First-principles data

Q: What does DFT-r2SCAN give for S8 Sc3 Y4 (#12)?
A: The volumetric mass density is 3.94 g/cm^3, the decomposition energy ΔE_d (compound minus competing phases) is 14 meV/atom, the cohesive energy is 5.75 eV atom⁻¹ and the density of states at the Fermi level is 0.38 per eV per atom.

Q: What does HSEsol give for Cu16 Ga1 Sc8 Te32 Y7 (#1)?
A: The volumetric mass density is 6.01 g/cm^3 and the decomposition energy ΔE_d (compound minus competing phases) is 43 meV/atom.

Q: What does DFT-r2SCAN give for Hf3 Li2 N4 (#166)?
A: The volumetric mass density is 10.51 g/cm^3, the decomposition energy ΔE_d (compound minus competing phases) is 40 meV/atom, the cohesive energy is 6.18 eV atom⁻¹ and the density of states at the Fermi level is 0.21 per eV per atom.

Q: What does DFT-r2SCAN give for Ag2 Ge1 Hg1 S2 Se2 (#7)?
A: The volumetric mass density is 5.97 g/cm^3, the decomposition energy ΔE_d (compound minus competing phases) is 9 meV/atom and the cohesive energy is 2.89 eV atom⁻¹.

Q: What does DFT-r2SCAN give for cubic antiperovskite Ba3SbN (#221)?
A: The volumetric mass density is 5.43 g/cm^3 and the cohesive energy is 3.71 eV atom⁻¹.

Task: estimate the DFT-r2SCAN result for Sc2Zr3Pb2B8 (P-3m1).
Answer: volumetric mass density 7.14 g/cm^3, decomposition energy ΔE_d (compound minus competing phases) 68 meV/atom, cohesive energy 6.18 eV atom⁻¹ and density of states at the Fermi level 0.26 per eV per atom

Task: estimate the BEEF-vdW result for Fe1 P6 Pt1 (#12).
Answer: volumetric mass density 5.76 g/cm^3, decomposition energy ΔE_d (compound minus competing phases) 3 meV/atom and density of states at the Fermi level 0.02 per eV per atom

Task: estimate the DFT-r2SCAN result for Be1 Ca2 P4 Zn3 (#11).
Answer: volumetric mass density 3.72 g/cm^3, decomposition energy ΔE_d (compound minus competing phases) 12 meV/atom and cohesive energy 3.43 eV atom⁻¹

Task: estimate the rev-vdW-DF2 result for Mo1 Se1 Te1 (#160).
Answer: volumetric mass density 7.36 g/cm^3 and decomposition energy ΔE_d (compound minus competing phases) 23 meV/atom

Q: What does r2SCAN+rVV10 give for C2 O7 S1 (#5)?
A: The volumetric mass density is 1.99 g/cm^3, the decomposition energy ΔE_d (compound minus competing phases) is 41 meV/atom and the cohesive energy is 5.10 eV atom⁻¹.

Task: estimate the DFT-r2SCAN result for Bi25 Li2 Mg24 Na26 Rh1 (#3).
Answer: volumetric mass density 4.88 g/cm^3, decomposition energy ΔE_d (compound minus competing phases) 43 meV/atom, cohesive energy 2.22 eV atom⁻¹ and density of states at the Fermi level 0.17 per eV per atom

Q: What does DFT-r2SCAN give for Sr3In (Pnma)?
A: The volumetric mass density is 3.49 g/cm^3, the decomposition energy ΔE_d (compound minus competing phases) is 21 meV/atom, the cohesive energy is 2.27 eV atom⁻¹ and the density of states at the Fermi level is 0.33 per eV per atom.

Q: What does DFT-r2SCAN give for titanium dioxide (TiO2) (#12)?
A: The volumetric mass density is 3.71 g/cm^3, the decomposition energy ΔE_d (compound minus competing phases) is 28 meV/atom and the cohesive energy is 6.75 eV atom⁻¹.
In the lab, TiO2 (rutile, P42/mnm) shows a cohesive energy of 6.6 eV per atom. In the lab, TiO2 (tetragonal) shows a density of 4.26 g/cm³ (colourless tetragonal form).

Q: What does r2SCAN+rVV10 give for Bi1 Ca2 O7 Ru2 (#36)?
A: The volumetric mass density is 6.74 g/cm^3, the decomposition energy ΔE_d (compound minus competing phases) is 86 meV/atom, the cohesive energy is 5.24 eV atom⁻¹ and the density of states at the Fermi level is 0.18 per eV per atom.

Q: What does DFT-r2SCAN give for Al4 C3 N1 Y1 (#12)?
A: The volumetric mass density is 3.77 g/cm^3 and the cohesive energy is 5.76 eV atom⁻¹.

Q: What does DFT-r2SCAN give for As4 La1 Rb1 Ru4 (#123)?
A: The volumetric mass density is 7.28 g/cm^3, the decomposition energy ΔE_d (compound minus competing phases) is -5 meV/atom, the cohesive energy is 4.82 eV atom⁻¹ and the density of states at the Fermi level is 0.37 per eV per atom.

Q: What does DFT-r2SCAN give for Bi2 Mo2 Ta3 (#123)?
A: The volumetric mass density is 12.46 g/cm^3, the cohesive energy is 5.71 eV atom⁻¹ and the density of states at the Fermi level is 0.424 per eV per atom.

Q: What does DFT-r2SCAN give for Cu3 Po3 Se1 Ta1 (#8)?
A: The volumetric mass density is 8.20 g/cm^3, the decomposition energy ΔE_d (compound minus competing phases) is 206 meV/atom and the cohesive energy is 3.59 eV atom⁻¹.

Task: estimate the r2SCAN+rVV10 result for Hf2 S3 Se1 (#164).
Answer: volumetric mass density 6.37 g/cm^3, decomposition energy ΔE_d (compound minus competing phases) 3 meV/atom and cohesive energy 5.97 eV atom⁻¹

Q: What does DFT-r2SCAN give for YAl3C3 (R-3m)?
A: The volumetric mass density is 3.88 g/cm^3, the cohesive energy is 5.77 eV atom⁻¹ and the density of states at the Fermi level is 0.103 per eV per atom.

Q: What does DFT-r2SCAN give for Ru2HfSi (Fm-3m)?
A: The volumetric mass density is 11.72 g/cm^3, the decomposition energy ΔE_d (compound minus competing phases) is -88 meV/atom and the cohesive energy is 6.78 eV atom⁻¹.

Q: What does DFT-r2SCAN give for alpha-quartz germanium dioxide (#152)?
A: The volumetric mass density is 4.26 g/cm^3, the decomposition energy ΔE_d (compound minus competing phases) is 72 meV/atom and the cohesive energy is 4.89 eV atom⁻¹.
When it is measured, the density is 4.228 g/cm³ (α-quartz type, 298 K) and the cohesive energy is 4.9094 eV per atom (hexagonal, 0 K).

Task: estimate the DFT-r2SCAN result for Mo8 N12 Na3 (#12).
Answer: volumetric mass density 6.82 g/cm^3, decomposition energy ΔE_d (compound minus competing phases) -21 meV/atom, cohesive energy 5.18 eV atom⁻¹ and density of states at the Fermi level 0.16 per eV per atom

Task: estimate the DFT-r2SCAN result for C1 N2 Re6 Ru1 (#187).
Answer: volumetric mass density 17.89 g/cm^3, cohesive energy 6.92 eV atom⁻¹ and density of states at the Fermi level 0.33 per eV per atom